Simulation summary

zirconium oxide (Zr3O) (R-3c, rhombohedral) was studied in r2SCAN+rVV10, where its average DOS within approximately ±0.2 eV of the Fermi level equals 0.374 states/eV per atom.

The (110) surface of BaSr2CrF8 (P-1) (3.5 Å film) was studied in HISS, where its net spin moment equals 0.3 μ_B/atom.